DFT results

Ag2TaSbO6 in R-3 / DFT (PBE) / electron effective mass 0.29 m_e